Ba5Te4I in No. 71
functional: r2SCAN+rVV10
states at Fermi level with spin-orbit coupling: 0.29 per eV per atom

In3Sn3Bi in No. 2
functional: r²SCAN
states at Fermi level with spin-orbit coupling: 0.46 per eV per atom

AgGa4Bi in No. 12
functional: r²SCAN
states at Fermi level with spin-orbit coupling: 0.31 per eV per atom

Au6GaAl in No. 139
functional: r²SCAN
states at Fermi level with spin-orbit coupling: 0.35 per eV per atom

Ca4PtAg3 in P4/mmm
functional: r²SCAN
states at Fermi level with spin-orbit coupling: 0.63 per eV per atom

GdPdTl in No. 189
functional: r²SCAN
states at Fermi level with spin-orbit coupling: 0.53 per eV per atom

MnNi4Pt5 in No. 47
functional: r²SCAN
states at Fermi level with spin-orbit coupling: 0.92 per eV per atom
cohesive energy with spin-orbit coupling: 4.95 eV/atom

Ni2RhPt in No. 123
functional: r²SCAN
states at Fermi level with spin-orbit coupling: 1.22 per eV per atom
cohesive energy with spin-orbit coupling: 4.93 eV/atom

K2U2TiS6 in No. 12
functional: r2SCAN+rVV10
states at Fermi level with spin-orbit coupling: 0.34 per eV per atom

K3AgAu2Cl9 in P-3m1
functional: r2SCAN+rVV10
states at Fermi level with spin-orbit coupling: 0.15 per eV per atom

Ir2AgGa2 in P4/mbm
functional: r²SCAN
states at Fermi level with spin-orbit coupling: 0.39 per eV per atom

PtAg3 in No. 12
functional: r²SCAN
states at Fermi level with spin-orbit coupling: 0.35 per eV per atom